First-principles data

Q: What does DFT-r2SCAN give for Sc5Al2N7 in C2/m?
A: The computed largest spacing between adjacent energy levels near the Fermi level is 0.762 eV and the computed energy separation between the highest filled and lowest empty states is 0.762 eV.

Q: What does DFT-PBEsol give for the Sr3As4(010) surface in Fdd2 (4.4 Å thick film)?
A: The CBM depth below vacuum is 2.39 eV.

Task: estimate the PBE+D3(BJ) result for a neutral Se-site vacancy in Sb2SeTe2 in R3m (35-atom cell, μ_i = μ_i(pure element)).
Answer: defect formation energy 1.72 eV

Task: estimate the DFT-PBEsol result for the LuNiZnIn(110) surface in F-43m (6.9 Å thick film) (remark: doubtful).
Answer: average DOS within approximately ±0.2 eV of the Fermi level 0.609 states/eV per atom